Computed values

## pair of neutral O and Nb atoms in vacuum, lowest electronic state found, head-on collision, by centre-of-mass energy
scalar-relativistic LDA results
remark: not checked against measurements
closest-approach distance at 1000 eV: 0.4338 angstrom
closest-approach distance at 3000 eV: 0.2832 angstrom

## HfZrO₄ (P1̄), zinc substituting for zirconium (Zn_Zr), an ordered alloy, in the growth that favours it most, with chemical potentials relative to the elements of -2.18 eV for Zn and -9.04 eV for Zr
r²SCAN with HSE06 band edges results
remark: not checked against measurements
formation energy at the VBM for charge state 0: 3.73 eV
formation energy at the VBM for charge state -2: 6.18 eV
midgap formation energy: 0.80 eV

## InGaZnO₄ (amorphous, low density, 5.24 g/cm³), Zn atom (bonded to 4 O at 1.88 to 2.21 Å), defect-free, quenched sample 2
LAK on r²SCAN geometries results
remark: such values missed their lab check; a learned potential made the glass; the sign means little, as η is near 1
C_Q(⁶⁷Zn): 31.5 MHz

## diamond-cubic Ge (Fd3̄m), vanadium interstitial defect, net spin 3 μB at charge +2 and 4 μB at charge +1
HSE results
remark: such values missed their lab check
ΔE_rel at q = +2, initial geometry q = +1: 0.02 eV
Huang–Rhys S of the final charge state +2 after a vertical transition at the geometry of charge state +1: 0.97
effective vibrational energy ħΩ of the charge +2 state along the +2/+1 configuration coordinate: 17 meV
ΔE_rel at q = +1, initial geometry q = +2: 0.02 eV
Huang–Rhys S of the final charge state +1 after a vertical transition at the geometry of charge state +2: 0.96
effective vibrational energy ħΩ of the charge +1 state along the +2/+1 configuration coordinate: 17 meV

## Zr₂Sb (I4/mmm), r2SCAN structure
HSE06 + Boltzmann transport with a constant relaxation time results
remark: the same calculation in r2SCAN missed its lab check on Hall coefficients for a constant mean free path; so anisotropic that a polycrystal's value can lie far from the mean
normal Hall coefficient at 295 K (low field along a, negative for n-type conduction): 9.65 ×10⁻¹⁰ m³/C
initial slope dρ_H/dB of the ordinary Hall resistivity at 295 K for B ∥ c (negative if electron-like): 0.688 ×10⁻¹⁰ m³/C
295 K ordinary Hall coeff. (low field, avg. over directions, − for electrons, + for holes): 6.66 ×10⁻¹⁰ m³/C

## Si₀.₅Ge₀.₅(100) (2×1) reconstruction with one F on each atom of the dimers, etch step H(g) → H (on its neighbour Si), with the surface's Ge-Si parted (the first reaction of H• near the Ge-Si back bond of (*Si)2(*SiF)GeF), at a site where one Si atom starts bonded to Si at 2.35, Ge at 2.39, Ge at 2.40, Ge at 2.40 Å, 1.22 nm² cell
r²SCAN+rVV10 results
remark: one random arrangement of the alloy
d_Si-H (new bond, product): 1.51 angstrom

## rutile GeO2 (P42/mnm), vacancy of Ge, charge -2, spin 1, about Ci symmetry, nucleus: Ge with 6 O at 1.74 to 1.96 Å, 1.9 Å from the atom with the most spin, mean of 2 alike
PBEsol on HSE06 geometries results
⁷³Ge quadrupolar coupling constant: 29.4 MHz
spin-up minus spin-down electron count in the atom's Voronoi cell: -0.006 electrons

## Zn-substituted wurtzite Al₀.₆₇Sc₀.₃₃N, 12.5% on cation sites, with 4.17% of N sites vacant to compensate, stress-free, one quasi-random Al26Sc16Zn6N46 cell, lowest unconstrained path found for polarization reversal in 48 formula units
r²SCAN results
remark: not checked against measurements
activation barrier for ferroelectric switching: 44.1 meV per formula unit

## clean GaAs(001) β2(2×4), reaction Zn(CH3)2(g) → ZnCH3* + CH3* (dissociative adsorption) at the two atoms of one dimer (bare As and bare As), the dimer is a top one, 2.55 nm² cell
transition-state theory on RPBE//r²SCAN+rVV10 results
remark: r2SCAN+rVV10 missed its lab check on barriers; a lower path may exist
log₁₀ of the rate of crossing the barrier from the gas, per free site, in s⁻¹, at p = 1 Torr and T = 400 °C: -11.0
log₁₀ of the rate of crossing the barrier from the gas, per free site, in s⁻¹, at p = 1 Torr and T = 550 °C: -8.5
log₁₀ of the rate of crossing the barrier from the gas, per free site, in s⁻¹, at p = 1 Torr and T = 700 °C: -6.8

## SiFI* → SiF* + I* on the Si-terminated tetragonal MoSi₂(112) surface
rev-vdW-DF2 results
silicon-iodine distance in the activated complex (bond being broken): 2.63 angstrom
ν_imag of the transition state (magnitude, slab frozen): 9 cm^-1
net Bader charge of the adsorbate at the transition state: -0.23 e
zero-point vibrational energy correction to the forward reaction barrier: -0.01 eV

## baddeleyite-type ZrO₂ (P21/c) containing compensating V_O on 1.56% of the O sublattice and 6.25% Y (cation basis) that fills in turn neighboring cation planes whose normal is the polar phase's b axis, stress-free, Zr30Y2O63 cell
r²SCAN+rVV10 results
tr(ε^S)/3 (static, relative): 19.5
ε_∞ (mean): 4.80
lowest principal low-frequency permittivity at constant strain, electronic plus ionic: 16.2
second-largest principal static permittivity at constant strain: 20.5
highest principal static relative permittivity at constant strain: 21.9

## wurtzite ZnO (P63mc), Ag on Zn's site next to a vacancy of O, charge +1
r²SCAN results
remark: such values missed their lab check
initial-state O 1s core-level binding-energy shift relative to the perfect crystal, averaged over 3 atoms 2.7 Å from the defect center: -0.03 eV
initial-state O 1s core-level binding energy shift relative to the pristine crystal for an atom 3.1 Å from the defect center: 0.63 eV
initial-state O 1s core-level binding-energy shift relative to the perfect crystal, averaged over 3 atoms 3.3 Å from the defect center: 0.68 eV
initial-state O 1s core-level binding energy shift relative to the pristine crystal for an atom 3.6 Å from the defect center: 0.68 eV
initial-state O 1s core-level binding energy shift relative to the pristine crystal for an atom 3.7 Å from the defect center: 0.69 eV
initial-state O 1s core-level binding-energy shift relative to the perfect crystal, averaged over 2 atoms 3.8 Å from the defect center: 0.69 eV

## electron-attachment-induced fragmentation of vapor-phase SiH₃Cl into SiH₂Cl⁻ and neutral H
B2GP-PLYP-D3(BJ)//ωB97X-D3(BJ) results
remark: not checked against measurements
thermochemical threshold at 0 K: 2.07 eV

## gaseous MoCl(CO)4, name: tetracarbonylchloromolybdenum
ωB97M-V//ωB97X-D3(BJ) results
remark: not checked against measurements; a ground state's spin is unsure
adiabatic ionisation energy: 7.94 eV

## glassy SiO₂, reaction Si-O + CH3OH → Si-OCH3 + H-O of one molecule with one Si-O bond, mean over 3 typical bonds
r²SCAN on r²SCAN+rVV10 geometries results
remark: barely checked against measurements; a learned potential made the glass; probably about 0.2 eV too low, to judge by coupled cluster on molecules
energy of the transition state with respect to the separated reactants (free molecule and glass): 1.67 eV
reaction barrier measured from the molecule's most stable state beside the bond: 1.56 eV

## nitrogen incorporated at one Si lattice site 5.1 Å beneath the PtSi(011) surface (Si-terminated), axes b < a < c, N relaxes off the site
BEEF-vdW on rescaled rev-vdW-DF2 geometries results
remark: the same calculation in rev-vdW-DF2 missed its lab check on pure metals; a whole plane shifted sideways, so it may depend on the slab's size
substitution energy of N for Si (N referenced to gas-phase NH₃ minus 3/2 H₂, Si to solid Si): 3.14 eV

## an isolated pair of neutral Ir and Pb atoms, lowest electronic state found, head-on collision, by centre-of-mass energy
scalar-relativistic MP2 results
remark: not checked against measurements
closest-approach distance at 300 eV: 1.051 angstrom

## hydroxylated m-HfO₂(1̄11) with terminal and bridging OH coverages of 2.3 and 2.3 nm⁻², surface Hf atom (bonded to 6 O and H; 1.6 Å below the adsorbate-free surface's top heavy atom) beside reacted SiH3Cl (split into SiH3 (on Hf and O) and Cl (on Hf)), coverage 0.76 per nm²
r²SCAN ΔSCF on r²SCAN+rVV10 geometries results
remark: its lab check passed, but had no case like this; other products may be lower; less sure for a transition metal in a compound
E_B(Hf 4f7/2) − E_B(substrate Hf 4f7/2): 0.18 eV
initial-state component of the Hf 4f7/2 binding energy shift with respect to the substrate line: 0.10 eV
final-state relaxation term in BE(Hf 4f7/2) − BE(substrate Hf 4f7/2): 0.08 eV

## amorphous In-Zn-O with In:Zn = 1:3, O atom (bonded to 1 In and 3 Zn at 1.88 to 2.21 Å), defect-free, quenched sample 3
HSE06 on r²SCAN geometries results
remark: such values missed their lab check; a learned potential made the glass
¹⁷O quadrupolar coupling constant C_Q: -2.95 MHz

## hydrolytic Si–N scission by liquid H2O in a Si(OH)₂F-NHSiH₃ cluster representing silicon nitride, 3 further explicit waters, in pure water, associative path
ωB97M-V/SMD//B3LYP-D4 results
remark: this method missed its lab check
Gibbs free energy of the reactant complex relative to the separated reactants at 25 °C: 11.5 kJ/mol
Gibbs energy of activation Δ‡G for TS1 measured from the isolated reactants (formation of the Si-O bond, 25 °C): 32.4 kJ/mol
G(first intermediate, adduct) − G(separated reactants) at 25 °C: 27.0 kJ/mol
relative Gibbs energy of the adduct INT2 (25 °C, separated reactants as zero): 48.7 kJ/mol
TS3 free energy referenced to the free reactants (H transfer, 25 °C): 59.4 kJ/mol
free energy of adduct intermediate IM3 with respect to the isolated reactants at 25 °C: 0.4 kJ/mol

## Pca2_1 HfO₂:(La,Ti) with 12.5% La and 6.25% Ti on the cation sublattice and 3.12% charge-compensating V_O on the O sublattice, stress-free, one quasi-random Hf26La4Ti2O62 cell, single domain, axis 1 the long one and 3 along the polarization as counted from fluorite
GGA-PBEsol results
remark: not checked against measurements; the polar phase is strongly distorted
stiffness matrix element C44: 66 GPa
stiffness matrix element C55: 26 GPa
stiffness matrix element C66: 76 GPa

## HF/m-ZrO₂(1̄11) (clean surface), coverage 0.75 per nm², reacted: split into F (on Zr) and H (on O), 1 F-H bond opened
HSE06-D3//r²SCAN+rVV10 results
remark: not checked against measurements; other products may be lower
reactive adsorption energy relative to the gas-phase molecule (negative = exothermic): -1.93 eV

## a Si dangling bond (backed by two O and one Si) with Sb in place of the Si near the interface of SiO2 on Si(110), 1.4 Å into the amorphous SiO2 from interface 1
HSE results
remark: one site in one model; not checked against measurements
passivation reaction energy (negative if exothermic) exchanging atoms with rhombohedral Sb and Si (Fermi level at mid-gap of Si): 1.20 eV

## gaseous TaEtCl3⁻, anion of: trichloro(ethyl)tantalum
ωB97M-V//ωB97X-D3(BJ) results
remark: a ground state's spin is unsure
spin multiplicity of the lowest electronic state: 3

## reaction 20 Mo(s) + Mo(PF3)6(g) → 6 Mo3P(s) + 3 MoF6(g)
optB88-vdW//rev-vdW-DF2 results
remark: this method missed its lab check, putting depositions too far uphill
E_elec(products) − E_elec(reactants): -1.92 eV
reaction free energy ΔG(T = 200 °C, p_i = 1 bar for each gas): -3.71 eV
reaction free energy ΔG(T = 300 °C, p_i = 1 bar for each gas): -4.01 eV
reaction free energy ΔG(T = 400 °C, p_i = 1 bar for each gas): -4.32 eV

## gas-phase EI fragmentation TiCl(NH₂) + e⁻ → [Ti(NH₂)]⁺ + Cl + 2e⁻
CCSD(T)//ωB97X-D3(BJ) results
remark: not checked against measurements
thermochemical threshold at 0 K: 11.46 eV

## Co solute at the fcc Rh Σ7 (321)[1̄11] STGB, substituting for Rh, 1.23 solute atoms per nm²
r²SCAN + Landauer transport results
remark: this method missed its lab check on pure metals' clean boundaries; what a magnetic solute adds depends strongly on the functional; may not be converged
spin-up channel area-specific resistance: 0.979 fΩ m²
AR_↓: 1.03 fΩ m²

## 2H-AlN, germanium substituting for aluminum (Ge_Al), charge 0, spin 1/2, about Cs symmetry, nucleus: Al with 4 N at 1.89 to 1.90 Å, 5.2 Å from the atom with the most spin
PBEsol on HSE06 geometries results
remark: this charge is never the stable one
aluminum-27 nuclear quadrupole coupling eQV_zz/h: 1.67 MHz
spin-up minus spin-down electron count in the atom's Voronoi cell: 0.003 electrons

## the gas-phase dissociation AsCl2(NHtBu)⁺ → AsCl(NHtBu) + Cl⁺
ωB97M-V//ωB97X-D3(BJ) results
remark: not checked against measurements; the ion is at best metastable
ΔE of dissociation at 0 K: 7.69 eV

## polar o-HfO₂ with 3.12% of the cations replaced by Mg and 1.56% of the O sites left vacant as compensation, clamped to the polar phase's (001) plane at +3% biaxial strain, in its own lowest orientation, one quasi-random Hf31MgO63 cell
r²SCAN+rVV10 results
remark: not checked against measurements
ΔE vs. polar Pca21 film: -26.4 meV per formula unit

## homonuclear pair of neutral vanadium atoms in isolation, lowest electronic state found, spin-unrestricted
scalar-relativistic Hartree-Fock results
remark: unlike r2SCAN's
2M_S at R = 1.1 Å: 2
2M_S at R = 1.2 Å: 2
2M_S at R = 1.4 Å: 0.00
2M_S at R = 1.5 Å: 0.00
2M_S at R = 1.6 Å: 0.00

## the gas-phase dissociation Ni(CO)2(NCMe) → Ni(CO)2 + MeCN, NCMe: acetonitrile
B2GP-PLYP-D3(BJ)//ωB97X-D3(BJ) results
remark: not checked against measurements
bond dissociation energy at 0 K: 1.35 eV